1. Cd2Zn3Se3Te2 in R3m, -1% biaxial strain in the (11-20) plane: DFT-PBEsol strain energy 1.512 meV atom⁻¹, mean in-plane stress (negative in compression) -0.912 GPa